We ran r²SCAN on Gd8Lu7VO24 (P-1) and found that its average volume per atom is 13.5 A^3/atom.
We ran HSE06 on CaLa₂TiO₆ (P2₁/c, no. 14) and found that its total magnetic moment per atom is 0.00 Bohr magnetons per atom.
We ran r²SCAN on the (103) surface of ZrTa₂Al₄ (I4/mmm, no. 139) and found that its specific surface energy is 2.34 J m-2.
We ran HSE06 on Ba₂MnO₃ (C2/c, no. 15) and found that its total magnetic moment per atom is 0.00 Bohr magnetons per atom.
We ran r²SCAN on Dy2AlS (Cmcm) (remark: 4f levels left out) and found that its theoretical energy gap is 0.00 eV.
When the (110) surface of ErMo2Al4 (I4/mmm) is calculated with RPBE, the oxygen adsorption energy calculated with the RPBE functional is -1.56 eV, the carbon adsorption energy calculated with the RPBE functional is 1.56 eV and the ΔE_C* − ΔE_O* (RPBE) is 3.12 eV.
We ran r²SCAN on the point defect V_O× in double perovskite Sr₂ErTaO₆ (remark: 4f moments left out) and found that its ΔM_tot per vacancy is 0.00 Bohr magnetons.
When CuFeO₃ (P1̄, no. 2) is calculated with r2SCAN+U+rVV10, the largest site-resolved magnetic moment is 3.78 Bohr magnetons, the Js is 0.00 T and the energy of the lowest non-ferromagnetic order relative to the ferromagnetic state is -65 meV per magnetic atom.
When FeCoNi₃ (P4/mmm, no. 123) is calculated with r²SCAN, the largest site-resolved magnetic moment is 3.17 Bohr magnetons, the Js is 1.51 T, the absolute DOS spin polarization at EF is 52 % and the energy of the lowest non-ferromagnetic order relative to the ferromagnetic state is 19 meV per magnetic atom.
We ran r2SCAN+rVV10 on the (100) surface of La3Sn (Pm-3m) and found that its specific surface energy is 0.95 J m-2.
We ran r²SCAN on Cs₂AgF₄ (Cmce, no. 64) and found that its ρ_calc is 5.02 g/cm^3, its ΔE vs. competing phases is -8 meV/atom and its cohesive energy (E_coh) is 3.43 eV/atom.
We ran r2SCAN+rVV10 on BeHfTe (Cmcm, no. 63) and found that its E_f is -0.66 eV/atom.
We ran the RPA on formation and cohesion (on r2SCAN's orbitals) on Pd₆BiSb (Pmma, no. 51) and found that its ΔEf^RPA is -0.36 eV/atom and its RPA cohesive energy is 3.70 eV/atom.
We ran GGA-PBEsol on the (100) surface of Ti₈Si (C2/m, no. 12) and found that its specific surface energy is 2.09 J m-2.
We ran r²SCAN on the (104) surface of CaRh₂Ge₂ (I4/mmm, no. 139) and found that its specific surface energy is 1.23 J m-2.
When Hf₂Co₂Ga (Immm, no. 71) is calculated with r²SCAN, the theoretical energy gap is 0.00 eV.